Computed values

monoclinic In3Mo15Se19 in P2_1/m / DFT-r2SCAN / formation enthalpy -0.60 eV atom⁻¹
orthorhombic CuC2N3 in Cmcm / r2SCAN+rVV10 / formation enthalpy 0.32 eV atom⁻¹
MnFe2Ge3 in Cmmm / DFT-r2SCAN / formation enthalpy -0.04 eV atom⁻¹
tetragonal CaGaN in P4/nmm / r2SCAN+rVV10 / formation enthalpy -0.91 eV atom⁻¹
hexagonal TaN in P-62m / DFT-r2SCAN / formation enthalpy -1.36 eV atom⁻¹; vs experiment: TaN (B35 type, P6/mmm): formation enthalpy -59 kcal/mol (298 K)
orthorhombic Ni5Cu7 in Cmmm / DFT-r2SCAN / formation enthalpy 0.04 eV atom⁻¹
orthorhombic Zr3AuN in Cmcm / DFT-r2SCAN / formation enthalpy -1.15 eV atom⁻¹
Ti5Ga3 in P63/mcm / r2SCAN+rVV10 / formation enthalpy -0.49 eV atom⁻¹
Y2ZrO5 in P21/c / DFT-r2SCAN / formation enthalpy -3.80 eV atom⁻¹
cubic Sc3TiO6 in Ia-3 / DFT-r2SCAN / formation enthalpy -3.67 eV atom⁻¹
tetragonal PrSi2 in I4_1/amd / DFT-r2SCAN / formation enthalpy -0.64 eV atom⁻¹; vs experiment: PrSi2 (phase not stated): formation enthalpy -184.5 kJ/mol
hexagonal Ho3GeSi4 in P-62c / DFT-r2SCAN / formation enthalpy -0.71 eV atom⁻¹